Calculated properties

GFN1-xTB (tight binding) predicts that Ga2AlP3 (I-4m2) has an energy relative to the C222 order of 5.262 meV/atom. MACE-MPA-0 (machine-learned potential) predicts that Hf3SnO8 (P-1) has an energy relative to the C222 order of -3.301 meV/atom. PBE+D3 gives Cd2SeTe (C222) (ordered P-4m2 structure) an energy relative to the C222 order of 5.734 meV/atom. LAK predicts that HfGeSi2O8 (P2) (remark: doubtful: it includes the strain energy of another functional's geometry) has an energy relative to the C222 order of -11.42 meV/atom. PBE predicts that HfTi3O8 (P2/c) (P2/c chemical order, 25% hetero-pairs) (remark: doubtful: it includes the strain energy of another functional's geometry) has an energy relative to the C222 order of -0.913 meV/atom.